Calculated properties

Calculations on Zr5KSe6 (P-6m2, #187) with r²SCAN yield a bulk modulus of 91 GPa.

With r²SCAN, we obtain for AuPdTi6 (Pm-3, #200) a volume of 16.3 Å³ per atom.

With r²SCAN, we obtain for an AlInF4(100) slab (Cc, #9) a surface energy of 0.14 J/m².

With r²SCAN, we obtain for CaMg3O4 (P63/mmc) an energy of formation of -2.95 eV per atom.